Simulation summary

L10 NiPt [No. 123], (100) facet / r2SCAN+rVV10 / specific surface energy 2.7 J/m²
Sc₆SiSe₅ [No. 12] / r2SCAN meta-GGA / net magnetization 0.0 μB/atom
Mg₂HgSe₃ [No. 9], (331̄) facet / r2SCAN meta-GGA / specific surface energy 0.4 J/m²
Mg₂ZnO₃ [No. 164], (101̄2) facet / r2SCAN meta-GGA / ionisation energy 5.2 eV
Sc₃InS₆ [No. 141] / HSE06 hybrid DFT / average volume per atom 23 A^3/atom
TlGeF₃ [No. 1] / r2SCAN+rVV10 / D_calc 5.75 g/cm3 / E_hull (compound itself excluded from the hull) 111 meV atom⁻¹ / cohesive energy of the solid 3.95 eV/atom
La₂NiP [No. 63] / r2SCAN meta-GGA / net magnetization 0.0 μB/atom
Li₂ZnSiTe₄ [No. 121] / r2SCAN+rVV10 / average volume per atom 28 A^3/atom